{"formula": "monoclinic HfO2", "sg": "P21/c, no. 14", "case": "Nb_{Hf} center, in its lowest form at each charge", "xc": "DD-r²SCAN", "remark": "not checked against measurements", "relaxation volume ΔV_rel of the 0 charge state [Å3]": -1.0}
{"formula": "3C-CSi", "case": "Al_{Si}–Al_{Si} complex, in its lowest form at each charge", "xc": "DD-r²SCAN", "remark": "not checked against measurements", "trace of the relaxation volume tensor for q = -1, E_F at the VBM [Å3]": 7.5, "relaxation volume ΔV_rel of the -1 charge state, Fermi energy at the conduction band edge [Å3]": 7.8, "lowest (most negative or least positive) strain derivative of the formation energy among defect orientations, (001) biaxial tension, charge state -1, Fermi level at the valence band maximum [meV/%]": -175, "(dE_f/dε_∥)_max over orientations, (001) biaxial strain, tension positive, q = -1, E_F = E_VBM [meV/%]": -93, "strain derivative of the defect formation energy for uniaxial stress along [110] (tensile strain positive), charge state -1, E_F at the VBM, minimum over defect orientations [meV/%]": -98, "maximum strain derivative of the defect formation energy over orientations, uniaxial tension along [110], charge state -1, Fermi level at the VBM [meV/%]": -1}